Within r2SCAN+rVV10, a surface O atom (bonded to 3 Zr, and to Cl of the adsorbate; 0.8 Å below the adsorbate-free surface's top heavy atom) beside reacted ClF3 (split into ClF (on O) and 2 × F (on Zr)) on surface-hydroxylated m-ZrO₂(-111) (4.5 OH_br/nm²) (surface concentration Γ = 0.75 nm⁻²) (remark: other products may be lower) is found to have a shortest O-Zr bond distance of 2.31 Å, a largest bond length d(O–Zr) of 2.45 Å and an O–Cl bond length to the adsorbate of 1.78 Å.